First-principles data

Task: estimate the PBE result for the (10-10) surface of hcp Fe (space group P63/mmc) (12.8 Å film) (remark: doubtful).
Answer: surface energy σ 3.28 J m-2
Measurements on Fe (phase not stated) find a mean surface energy of 2.1 J/m² (generally measured just below melting point).